With PBEsol+DMFT, we obtain for Ca2ScFe3O8 in Cm a largest long-lived d-shell local moment in the paramagnetic state of 4.719 μ_B and a largest instantaneous d-shell magnetic moment of 4.745 μ_B.

With PBEsol+DMFT, we obtain for BaFePtP2 in F222 a largest long-lived d-shell local moment in the paramagnetic state of 0.940 μ_B, a largest instantaneous d-shell magnetic moment of 1.933 μ_B and a QP mass enhancement of 1.901.

With PBEsol+DMFT, we obtain for rhombohedral Ta2RuCo3 in R-3m a largest long-lived d-shell local moment in the paramagnetic state of 0.294 μ_B, a largest instantaneous d-shell magnetic moment of 1.518 μ_B and a QP mass enhancement of 1.350.

With PBEsol+DMFT, we obtain for hexagonal ZrMnGe in P-62m a largest long-lived d-shell local moment in the paramagnetic state of 2.088 μ_B and a largest instantaneous d-shell magnetic moment of 2.758 μ_B.

With PBEsol+DMFT, we obtain for orthorhombic ScTi2NbO7 in Cmcm (on the lattice of Lu2ScNbO7) a largest long-lived d-shell local moment in the paramagnetic state of 0.956 μ_B and a largest instantaneous d-shell magnetic moment of 1.336 μ_B.

With PBEsol+DMFT, we obtain for tetragonal CdBeTiSe4 in I-4 a largest long-lived d-shell local moment in the paramagnetic state of 0.000 μ_B and a largest instantaneous d-shell magnetic moment of 1.475 μ_B.

Calculations on cubic LuNiZn4 in F-43m with PBEsol+DMFT yield a largest long-lived d-shell local moment in the paramagnetic state of 0.107 μ_B, a largest instantaneous d-shell magnetic moment of 0.965 μ_B and a QP mass enhancement of 1.159.

Calculations on trigonal PbMnCdF6 in P312 with PBEsol+DMFT yield a largest long-lived d-shell local moment in the paramagnetic state of 4.913 μ_B and a largest instantaneous d-shell magnetic moment of 4.921 μ_B.